Crystal & Symmetry & Case & Method & Remark & Result \\
\hline
cubic cadmium telluride & F$\bar{4}$3m, No. 216 & coherent (111) twin boundary, ortho-twin & HSE06 on r2SCAN geometries & not checked against measurements & planar fault energy 4.6 mJ/m² \\
Si(001)-(2×1):H surface, apart from the reacting sites & - & reaction SiH2Cl2(g) → SiH2Cl* + Cl* (dissociative adsorption; SiH2Cl goes to the P atom and Cl to the Si atom) at the two atoms of one dimer (bare Si and bare P), 2.36 nm² slab cell & HSE06-D3(BJ)//r2SCAN+rVV10 & r2SCAN+rVV10 missed its lab check on barriers; a barrierless path may exist; its electronic state is in doubt & energy barrier measured from the adsorbed state 0.99 eV; transition-state energy relative to the separated reactants 0.49 eV; E$_{a}$,rev 1.45 eV; overall activation energy, largest rise from any state to a later one 0.99 eV \\
the reaction CHF2* → CF2* + H* on Rh(111) & - & - & rev-vdW-DF2 & this method missed its lab check & barrier height from the adsorbed reactant to the transition state 0.35 eV \\
Ni(iPr-amd)2 adsorbed on Al/Ni-terminated NiAl(110) precovered with 2.4 CH3 per nm² & - & 1.64 nm² cell, iPr-amd: N,N'-diisopropylacetamidinate & optB88-vdW//rev-vdW-DF2 & the same calculation in rev-vdW-DF2 missed its lab check on clean surfaces & adsorption energy (negative values indicate binding) -1.88 eV \\
SiBrI* on Si-terminated Mo$_{5}$Si$_{3}$(110) & - & - & optB88-vdW//rev-vdW-DF2 & the same calculation in rev-vdW-DF2 missed its lab check & E$_{form}$ using HBr, SiH$_{4}$, HI and H$_{2}$ gases as references -2.92 eV \\
polar orthorhombic (Pca21) ZrO2 with La on 3.12% of the cation sites and F on 1.56% of the anion sites & - & stress-free, one quasi-random Zr31LaO63F cell, single domain, axis 1 the long one and 3 along the polarization as counted from fluorite & r2SCAN+rVV10 & not checked against measurements & elastic stiffness constant C$_{11}$ 358 GPa; elastic stiffness constant C$_{22}$ 378 GPa; elastic stiffness constant C$_{33}$ 361 GPa; elastic stiffness constant C$_{23}$ 126 GPa; elastic stiffness constant C$_{13}$ 107 GPa; elastic stiffness constant C$_{12}$ 143 GPa \\
alpha-tellurium dioxide & - & Cl$_{O}$ defect & r2SCAN with HSE06 band edges & this method missed its lab check on levels & ZPL for capture of a valence-band hole (initial charge state -1) 2.70 eV; Franck–Condon shift for hole capture at charge -1 1.00 eV; mean phonon energy ħω for hole capture at q = -1 41 meV; lower limit of the Huang-Rhys parameter for hole capture at q = -1 24.4; ΔE$_{b}$ (classical, nonradiative hole capture, q = -1) 0.73 eV; photoluminescence linewidth at 300 K for recombination of a valence-band hole with the defect in charge state -1 0.59 eV \\
amorphous 1:1:2 indium-gallium-zinc oxide & - & O atom (bonded to 2 In, 1 Ga and 1 Zn; 2.74 Å from the defect) at interstitial H (charge +1; as a hydroxyl; nearest metals In at 2.5 Å, Zn at 2.5 Å, Zn at 2.5 Å, Ga at 2.9 Å and In at 3.2 Å) & LAK on r2SCAN geometries & such values missed their lab check; a learned potential made the glass & ¹⁷O quadrupole coupling constant (C_Q) -3.38 MHz \\
surface reaction cyclo[CH(SiH$_{3}$)CHCHCHCH](ads) → cyclo[CH(SiH$_{2}$)CHCHCHCH](ads) + H(ads) on ScSi(010) with Sc/Si termination (cell with c < a < b) & - & - & RPBE//rev-vdW-DF2 & the program warned about an electronic state & barrier height from the adsorbed reactant to the transition state 0.30 eV; TS energy vs. gas-phase reactant -0.59 eV \\
amorphous SiC:H dielectric whose H atomic fraction is 42% (represented by Si$_{40}$C$_{44}$H$_{60}$) & - & one H2 molecule, single-cell bottleneck, ring: 9 Si + 9 C, centre to nearest atom of unperturbed glass: 1.65 Å, shortest contact: H–H 1.85 Å & r2SCAN+rVV10 & not checked against measurements; the glass is a bond-switching model & E$_{TS}$ − E$_{gas}$ for permeation (TS: highest point of the easiest path through the glass, gas: free-gas reference state) 0.79 eV; E$_{TS}$ − E$_{min}$ for diffusion (TS: highest point of the easiest path through the glass, min: lowest-energy site) 0.93 eV; ZPE correction to the permeation barrier 0.13 eV \\
hydroxylated α-cristobalite SiO$_{2}$(101) (single silanols, 4.9 OH/nm²) & - & I atom (in HfI3; bonded to Hf; accepting an H bond from O; one of 3 alike) of the adsorbed product of the step O-H* + HfI4 → O-HfI3* + HI, areal coverage of 0.61 per square nanometer & r2SCAN ΔSCF on r2SCAN+rVV10 geometries & its lab check passed, but had no case like this; the product may have lower forms & binding energy E$_{b}$ of the iodine 3d5/2 level with respect to the vacuum level of the surface without adsorbates (calibrated to one measured line) 625.30 eV \\
the first intermediate in the aqueous cleavage of the Si-Si bond of SiH2(OH)-Si(SiH3)3 (a cluster model of silicon) by HF2⁻ & - & 3 further explicit waters, etchant at 1 mol/L, associative path; at this point: adduct & ωB97M-V/SMD//B3LYP-D4 & - & Si–Si(leaving group) Wiberg bond index 0.90; intrinsic atomic orbital partial charge on the central silicon atom 0.96 e; partial charge on the leaving silicon from intrinsic atomic orbital analysis -0.24 e; Wiberg bond order of the new Si–F bond 0.37 \\
low-density amorphous structure of InGaZnO$_{4}$ at 4.75 grams per cubic centimetre & - & O atom (neighbours Ga at 1.94 Å (which has 4 O), Zn at 2.07 Å (4 O), In at 2.08 Å (4 O), Zn at 2.18 Å (4 O)), pristine structure from quench run 8 & r²SCAN & not checked against measurements; a learned potential made the glass & initial-state O 1s core-level shift (CLS) from the mean O binding energy in the defect-free film 0.62 eV \\
third transition state in the aqueous cleavage of the Si-O bond of Si(OH)2F-OSiH3 (a cluster model of SiO2) by water & - & 3 further explicit waters, in pure water, associative path; at this point: H transfer & ωB97M-V/SMD//B3LYP-D4 & - & Si-O WBO (bond to leaving group) 0.44; intrinsic atomic orbital partial charge on the central silicon atom 1.92 e; partial charge on the leaving oxygen from intrinsic atomic orbital analysis -0.92 e \\
MoC & P-6m2 & H migration by the interstitial mechanism, at the highest saddle for diffusion in three dimensions, H next to 1 C, host C displaced off the lattice sites & r²SCAN & - & partial charge on hydrogen from Bader analysis -0.25 e; volume of the H atom's Bader basin 2.4 Å³ \\
In-doped Si$_{3}$Ge (P-4m2, 1.5×10²¹ cm⁻³, 4.17% of Si sites substituted) & - & ordered alloy, periodic array of neutral dopants, site beside 2 Si and 2 Ge, at the undoped r2SCAN lattice, site symmetry mm2, no spin-orbit coupling & LAK on r2SCAN geometries & not checked against measurements; another form is close in energy, and other methods may prefer it; the band is ill-defined at some k-points & hole Fermi energy measured down from the top of the valence band 0.380 eV; E$_{C}$ − E$_{F}$ 1.075 eV \\
a-Si$_{3}$N$_{4}$ slab terminated by NH$_{2}$ (4.3 nm⁻²) and NH (4.3 nm⁻²) & - & MoCl5 adsorbed on a full inhibitor layer of acetylacetone (enol) (bound by Hacac + NH2* → C5H7O2* + NH3; 3.4 per nm²), less one molecule per cell,, lateral cell area: 1.16 nm² & transition-state theory on rev-vdW-DF2//r2SCAN+rVV10 & not checked against measurements; one patch of a glass that a learned potential made; the slab has a lower form; with estimated vibrations & E$_{a}$(molecular desorption, 400 °C) in the Arrhenius rate law 1.32 eV; log10 of the first-order rate constant for molecular desorption in s⁻¹ at 250 °C 6.3; log10 of the first-order rate constant for molecular desorption in s⁻¹ at 400 °C 9.2; log10 of the first-order rate constant for molecular desorption in s⁻¹ at 550 °C 11.0 \\
gas-phase DEA reaction SnCl(NH$_{2}$)$_{3}$ + e⁻ → Sn(NH$_{2}$)$_{3}$ + Cl⁻ & - & - & B2GP-PLYP-D3(BJ)//ωB97X-D3(BJ) & not checked against measurements & thermodynamic threshold energy at 0 K 0.36 eV \\
cubic ruthenium aluminide & Pm$\bar{3}$m, No. 221 & Si substituting for Ru at the (112) antiphase boundary, fault vector 1/2[11$\bar{1}$], slid laterally off the ideal configuration & PBEsol on r2SCAN geometries & not checked against measurements; may be too low, as whole planes slid & ΔE$_{seg}$ (site adjacent to the fault plane, nearest position, negative = segregation favored) -1.185 eV \\
V_O in an Mo(110)/m-HfO$_{2}$(010)/Mo(110) stack with 5.6 extra O atoms per nm² & - & distance to the outermost electrode plane 6.9 Å, interface 2, in HfO$_{2}$ (monoclinic), coordination 4 Hf, sheet density 9.4×10¹³ cm⁻² & HSE & one site in one model & q at E$_{F}$ of the electrode 0.00 e; defect-induced gain in Bader electrons of the electrode 0.01; shortest Hf-Hf distance across the vacancy 3.37 Å \\
gaseous AcOnBu & - & name: butyl acetate & r2SCAN-D4//ωB97X-D3(BJ) & not checked against measurements; not a one-electron transition, so may not be a spectrum's first strong band; the ion is at best metastable & vertical photodetachment energy of the anion (loosely associated fragments) 3.18 eV \\
adsorbate-free AlN(10$\bar{1}$0) & - & etch step SOCl2(g) → Cl (on 1 Al) + SOCl (on 1 Al and 1 N) (SOCl2 breaking its S-Cl bond), periodic slab with a lateral area of 0.93 nm² & r2SCAN+rVV10 & not checked against measurements & product energy minus the sum of the isolated reactant energies -4.97 eV \\
polar orthorhombic (Pca21) ZrO2 with Ca on 3.12% of the cation sites and compensating vacancies on 1.56% of the O sites & - & (111) film at 0% biaxial strain, one quasi-random Zr31CaO63 cell, single domain, axis 1 the long one and 3 along the polarization as counted from fluorite & GGA-PBEsol & not checked against measurements & clamped-film piezoelectric coefficient d$_{33}$,f along the film normal -2.18 pm/V \\
HfO$_{2}$ (amorphous, initially bare) after 2-for-1 substitution of F for O at 2.5 O sites per square nanometer & - & lateral cell area of 1.20 nm² & RPBE//r2SCAN+rVV10 & a rebuilt layer, which a real surface needn't reach; one patch of a glass that a learned potential made & ΔV$_{vac}$ relative to the unmodified surface, referenced to the bulk-like potential in the slab interior 0.17 eV \\
substrate-free Hf$_{0.5}$Zr$_{0.5}$O$_{2}$ film 7 cation layers thick, cut parallel to the (001) plane of the monoclinic P21/c crystal & - & plane-by-plane Hf/Zr ordering, uncovered surfaces & HSE06 on r2SCAN+rVV10 geometries & this method missed its lab check; the k-mesh can miss a band edge & IP (bulk VBM, higher-vacuum-level side) 8.44 eV; bulk-based ionization potential (IP) of the surface with lower E$_{vac}$ 8.33 eV \\
pristine Cu(111) & - & surface Cu atom (bonded to 9 Cu, and to Cl of the adsorbate; 0.1 Å above the adsorbate-free surface's top heavy atom; one of 6 alike) beside reacted GaCl3 (split into ClGa (on Cu) and 2 × Cl (on Cu)), areal coverage of 1.14 per square nanometer & PBEsol ΔSCF on r2SCAN+rVV10 geometries & its lab check passed, but had no case like this; other products may be lower & E$_{B}$(Cu 2p3/2) (E$_{F}$ = 0, calibrated to one experimental line) 932.57 eV; Cu 2p3/2 CLS relative to the substrate component -0.24 eV \\
tetragonal P42/nmc Hf$_{0.5}$Zr$_{0.5}$O$_{2}$ with Gd and Nb substituting 12.5% and 12.5% of the cations, respectively & - & fully relaxed Hf$_{12}$Zr$_{12}$Gd$_{4}$Nb$_{4}$O$_{64}$ supercell, one special quasi-random structure & r²SCAN & not checked against measurements & min(a$_{pc}$, b$_{pc}$, c$_{pc}$) 5.121 Å; intermediate pseudocubic lattice constant 5.132 Å; long-axis lattice parameter of the pseudocubic cell 5.226 Å \\
β-nickel hydride & - & r²SCAN geometry & LAK + Boltzmann transport with a constant relaxation time & the same calculation in r2SCAN missed its lab check on Hall coefficients for a constant mean free path & normal Hall coefficient at 295 K (low field, negative for n-type conduction) -0.848 ×10⁻¹⁰ m³/C \\
Gd-substituted wurtzite GaN (4.17% cation-site substitution) & - & cell and ions relaxed to zero stress, one Ga$_{46}$Gd$_{2}$N$_{48}$ SQS cell, single ferroelectric domain & r2SCAN+rVV10 & not checked against measurements & piezoelectric modulus e$_{33}$ 0.88 C/m2; piezoelectric modulus e$_{31}$ -0.46 C/m2; piezoelectric modulus e$_{15}$ -0.33 C/m2; effective e$_{31}$ of a clamped film -0.70 C/m2 \\
SiH$_{4}$ on the Si-terminated (021) facet of TiSi$_{2}$ in the C49 structure (axis convention a < c < b) & - & - & optB88-vdW//rev-vdW-DF2 & the same calculation in rev-vdW-DF2 missed its lab check on binding energies & harmonic Gibbs free energy of adsorption at 10 Pa and 200 °C 0.85 eV; harmonic Gibbs free energy of adsorption at 10 Pa and 300 °C 1.06 eV; harmonic Gibbs free energy of adsorption at 10 Pa and 400 °C 1.27 eV \\
gas-phase reaction RuCp(dmpd) + NH3 → RuCp(NH2) + Hdmpd & - & dmpd: 2,4-dimethylpentadienyl & ωB97M(2)//PBE0-D3(BJ) & not checked against measurements; the saddle lies below the separated products; the barrier from the reactants' complex may be much higher & apparent enthalpy barrier of the single step at 298 K, relative to infinitely separated reactants 106.1 kJ mol⁻¹ \\
gas-phase reaction SiF3(StBu) → SiF3 + StBu & - & - & a collision-limit estimate on ωB97M-V//PBE0-D3(BJ) & not checked against measurements & log10 k$_{∞}$ (s⁻¹), upper bound, 200 °C -25.1; log10 k$_{∞}$ (s⁻¹), upper bound, 300 °C -17.3; log10 k$_{∞}$ (s⁻¹), upper bound, 400 °C -11.9 \\